Q: What does r2SCAN+SOC give for F1 Mn1 Sb1 Sr1 (P4/nmm)?
A: The anisotropy constant K is 0.65 MJ/m³ and the MAE is 0.36 meV per magnetic atom.

Q: What does r2SCAN meta-GGA give for Al1 Co1 Ni2 (F-43m)?
A: The on-site magnetic moment m_Co is 1.70 μB and the on-site magnetic moment m_Al is -0.04 μB.

Task: estimate the HSE06 hybrid DFT result for Mn2Si2O7 (C2/m).
Answer: calculated direct band gap 3.51 eV

Task: estimate the r2SCAN+rVV10 result for As1 Bi1 Ca1 Mg2 (P3m1).
Answer: mean atoms-in-molecules (AIM) charge on Ca 1.44 e, mean atoms-in-molecules (AIM) charge on Mg 1.56 e, mean atoms-in-molecules (AIM) charge on Bi -2.23 e and mean atoms-in-molecules (AIM) charge on As -2.34 e

Q: What does r2SCAN+U give for Cl2 Co1 F2 K2 (C2/m)?
A: The electric field gradient Vzz at F is 6.77 ×10²¹ V/m² and the F quadrupolar asymmetry parameter ηQ is 0.45.

Q: What does GW (G₀W₀@r2SCAN) give for Ba1 Ga2 O4 (Ama2)?
A: The calculated band gap is 5.67 eV.

Q: What does r2SCAN meta-GGA give for In6WO12 (R-3)?
A: The effective mass of electrons is 0.28 m_0.

Q: What does r2SCAN meta-GGA give for VNi4Ru (Cmcm)?
A: The reflectivity (450 nm) is 68 %, the reflectivity (550 nm) is 71 %, the reflectivity (633 nm) is 70 % and the reflectivity (650 nm) is 70 %.